Simulation summary

According to rev-vdW-DF2, ZrCl4 adsorbed on bare TaC(100) (coverage 0.78 per nm², intact) has a minimum Zr-C distance between adsorbate Zr and surface C of 2.12 Å.